First-principles data

[DFT (r2SCAN)] CaCo2O6 (No. 162): ρ = 4.19 g/cm3, energy above the convex hull of competing phases = 98 meV atom⁻¹, cohesive energy per atom = 4.60 eV per atom, DOS(E_F) = 0.71 per eV per atom